formula & case & theory & remark & out-of-plane electric field in the film (negative if it opposes the polarization) [MV/cm] \\
\hline
tetragonal P4mm BaTiO$_3$(001) slab between two VN(001) contacts held at the same potential & 16 cation planes thick, ending in TiO2 below and BaO above, rock-salt VN strained to fit the film, abrupt single-domain model, polarized away from the top interface & r2SCAN+rVV10 & not checked against measurements; carriers spilled into the film in r2SCAN+rVV10, so barriers and fields reflect a pinned band edge, not the interface & 1.1 \\
metal-ferroelectric-metal stack of (111)-oriented Pca2_1 Hf$_{0.5}$Zr$_{0.5}$O$_2$ and Pt(111) electrodes at zero bias & 6 cation planes thick, ordered alloy, fcc Pt strained to fit the film, abrupt single-domain model, polarization counted from cubic fluorite, with Ta in place of all the outermost cations and 1/2 O added for each outermost cation at its top interface, polarized away from the top interface & RPBE on r2SCAN+rVV10 geometries & not checked against measurements; an electrode reconstructed & 3.4 \\
ferroelectric Pca2_1 ZrO$_2$(111) film sandwiched between Ru(0001) electrodes under short-circuit conditions & 6 cation planes thick, hcp Ru strained to fit the film, abrupt single-domain model, polarization counted from cubic fluorite, with 1/2 O added and 1/2 H added for each outermost cation at its top interface, polarized away from the top interface & LDA on r2SCAN+rVV10 geometries & not checked against measurements & -0.3 \\
a shorted capacitor of tetragonal (P4mm) KNbO3 (001) between Ir-ended IrAl(001) electrodes & 16 cation planes thick, ending in NbO2 below and KO above, CsCl-type IrAl strained to fit the film, abrupt single-domain model, polarized toward the top interface, reached by spontaneous reversal from the opposite polarity & TASK on r2SCAN+rVV10 geometries & not checked against measurements; the electrode is strained by up to 6.1%; sensitive to the k-mesh; carriers spilled into the film in r2SCAN+rVV10, so barriers and fields reflect a pinned band edge, not the interface & -1.9 \\
MFM capacitor at V = 0 (film: Pca21 Hf$_{0.5}$Zr$_{0.5}$O$_2$ (001), both electrodes: NbN (111) with N termination) & abrupt monodomain MFM stack, ordered alloy of 8 cation layers, rs-NbN strained to the ferroelectric's lattice, P with respect to cubic fluorite & r2SCAN+rVV10 & not checked against measurements; an electrode reconstructed & 10.2 \\
short-circuited CoSi$_2$/o-Hf$_{0.5}$Zr$_{0.5}$O$_2$/CoSi$_2$ heterostructure (polar Pca2_1 phase, Si-terminated electrodes, all layers (001)-oriented) & 8 cation planes thick, ordered alloy, fluorite-type CoSi2 strained to fit the film, abrupt single-domain model, polarization counted from cubic fluorite, with 1/2 F added for each outermost cation at its top interface, polarized away from the top interface & LDA on r2SCAN+rVV10 geometries & not checked against measurements; the electrode is strained by up to 5.1%; an electrode reconstructed & 0.3 \\
ferroelectric Pca2_1 Hf$_{0.5}$Zr$_{0.5}$O$_2$(001) film sandwiched between Mo(110) electrodes under short-circuit conditions & 8-cation-layer film, cation-ordered, strained bcc Mo electrodes matching the film, abrupt single domain, cubic fluorite taken as zero polarization, Nb in place of Mo in the top electrode's first plane, the top interface at the tail of P & r2SCAN+rVV10 & not checked against measurements & 3.3 \\
a shorted capacitor of polar (Pca21) ZrO2 (001) between W(110) electrodes & 8 cation planes thick, bcc W strained to fit the film, abrupt single-domain model, polarization counted from cubic fluorite, with 1 O added for each outermost cation at its top interface, polarized toward the top interface & TASK on r2SCAN+rVV10 geometries & not checked against measurements & -1.2 \\
metal-ferroelectric-metal stack of (111)-oriented Pca2_1 Hf$_{0.5}$Zr$_{0.5}$O$_2$ and Ir(111) electrodes at zero bias & 6 cation planes thick, ordered alloy, fcc Ir strained to fit the film, abrupt single-domain model, polarization counted from cubic fluorite, with 1/2 O removed and 1/2 N added for each outermost cation at its top interface, polarized toward the top interface & r2SCAN+rVV10 & not checked against measurements & -2.4 \\
(001)-oriented polar orthorhombic Hf$_{0.5}$Zr$_{0.5}$O$_2$ film (space group Pca2_1) between two short-circuited RuAl(110) electrodes & 8 cation monolayers, ordered alloy, CsCl-type RuAl adapted to the film's in-plane lattice, sharp single-domain model, polarization taken relative to cubic fluorite, top interface with 1/2 additional O per outermost cation, polarization pointing from the top interface toward the bottom & RPBE on r2SCAN+rVV10 geometries & not checked against measurements & 0.3 \\
metal-ferroelectric-metal stack of (111)-oriented Pca2_1 Hf$_{0.5}$Zr$_{0.5}$O$_2$ and Rh(111) electrodes at zero bias & 6 cation planes thick, ordered alloy, fcc Rh strained to fit the film, abrupt single-domain model, polarization counted from cubic fluorite, with 1/2 O removed and 1/2 F added for each outermost cation at its top interface, polarized away from the top interface & r2SCAN+rVV10 & not checked against measurements & 2.9 \\
a shorted capacitor of polar (Pca21) ZrO2 (001) between NiO2-ended LaNiO3(001) electrodes & 8 cation planes thick, cubic perovskite LaNiO3 strained to fit the film, abrupt single-domain model, polarization counted from cubic fluorite & self-consistent HSE06 on r2SCAN+rVV10 geometries & not checked against measurements; the electrode is strained by up to 5.7%; an electrode reconstructed; sensitive to spin; carriers spilled into the film in r2SCAN+rVV10, so barriers and fields reflect a pinned band edge, not the interface; a hybrid is unreliable in the metal & -1.5 \\
MFM capacitor at V = 0 (film: Pca21 HfO$_2$ (001), both electrodes: ZrN (111) with N termination) & single-domain slab with 8 cation planes, rock-salt-structured ZrN strained to match it, abrupt contacts, P = 0 for cubic fluorite & r2SCAN+rVV10 & not checked against measurements; the electrode is strained by up to 6.9%; an electrode reconstructed & 8.7 \\
ferroelectric Pca2_1 Hf$_{0.5}$Zr$_{0.5}$O$_2$(111) film sandwiched between Ru(0001) electrodes under short-circuit conditions & 6-cation-plane ordered-alloy film, hcp Ru electrodes strained to the film's in-plane lattice, abrupt monodomain model, P referenced to cubic fluorite, top electrode's interfacial plane replaced by W, polarization directed away from the top interface & TASK on r2SCAN+rVV10 geometries & not checked against measurements & 3.7 \\
a shorted capacitor of polar (Pca21) Hf0.5Zr0.5O2 (001) between O-ended RuO2(100) electrodes & 10 cation planes thick, ordered alloy, rutile RuO2 strained to fit the film, abrupt single-domain model, polarization counted from cubic fluorite & RPBE on r2SCAN+rVV10 geometries & not checked against measurements; sensitive to spin & -6.5 \\
MFM capacitor at V = 0 (film: Pca21 Hf$_{0.5}$Zr$_{0.5}$O$_2$ (001), both electrodes: TaC (111) with Ta termination) & abrupt monodomain MFM stack, ordered alloy of 8 cation layers, rs-TaC strained to the ferroelectric's lattice, P with respect to cubic fluorite & TASK on r2SCAN+rVV10 geometries & not checked against measurements & 4.6 \\